First-principles data

single W adatom on the Cu(111) surface whose outermost layer is one-quarter Cr
functional: PBEsol
remark: functionals disagree on its spin; the added element's arrangement is assumed
energy change on exchange with a surface atom: -1.176 eV

single molybdenum adatom on aluminum (111) subjected to 1.5% in-plane biaxial compression
functional: r2SCAN+rVV10
remark: a lower site may have been missed; functionals disagree on its spin
energy change on exchange with a surface atom: -2.843 eV